crystal; space group; functional; calculated band gap [eV]
InAgSiSe4; I-4, #82; G0W0 with spin-orbit coupling; 2.46